DFT results

When one impact of a neutral 25 eV Cl atom on clean Ru(0001) surface (incident along the normal, aimed at a point 0.1 Å from the highest Ru atom, on a line that passes 0.10 Å from Ru at the top and 1.48 Å from Ru 2.0 Å below the top, slab at 0 K, at the moment of the greatest force on the projectile) is calculated with RPBE on r²SCAN geometries (remark: not checked against measurements; one trajectory, not a mean), the potential energy (relative to the slab at rest and the projectile far away) is 19.25 eV.
When the reaction O-H* + Si2H6 → O-SiH2(SiH3)* + H2 on SiOCH model surface of methylated a-SiO2 (2.8 Si-CH3/nm², 1.4 OH/nm²) (1.45 nm² cell, gas at 10 Pa) is calculated with transition-state theory on r²SCAN+rVV10 (remark: this method missed its lab check on sticking probabilities; one patch of a glass that a learned potential made; the slab may have a lower form), the log10 of the net rate per site in s⁻¹, ignoring competing reactions (150 °C) is -13.3, the log10 of the net rate per site in s⁻¹, ignoring competing reactions (250 °C) is -10.7, the log10 of the net rate per site in s⁻¹, ignoring competing reactions (350 °C) is -8.9 and the log10 of the net rate per site in s⁻¹, ignoring competing reactions (450 °C) is -7.6.